DFT results

| crystal | space group | system | functional | remark | computed widest gap near the Fermi level [eV] | computed gap between filled and empty levels [eV] |
|---|---|---|---|---|---|---|
| CaV2O5 | Pmmn | Nb substituting for V, 12.5% Nb | r²SCAN+D3(BJ) | not the ground state | 1.527 | 0.000 |